Calculated properties

## rutile SnO$_2$ [P4$_2$/mnm, #136], Cd$_\text{Sn}$, energetically preferred configuration in each charge state
DD-r²SCAN results
remark: the supercell may bias an open shell's anisotropy; not checked against measurements
slope of the formation energy with tensile biaxial strain in the (001) plane (charge -1, Fermi level at the valence band top): -84 meV/%
slope of the formation energy with tensile strain under uniaxial stress along [100] (charge -1, Fermi level at the valence band top): -17 meV/%

## bare RuAl(110) surface, ordered monolayer of the phosphonic acid C10H6F17O3P (R-PO(OH)2 → RPO3H* + ½ H2, R = 1H,1H,2H,2H-perfluorodecyl), surface density 2.66 molecules per nm², 1 in each cell
optB88-vdW on rev-vdW-DF2 geometries results
remark: not checked against measurements; r2SCAN+rVV10's magnetism here may be an artefact; noisy by about 0.05 eV
work function of the uncoated surface: 4.91 eV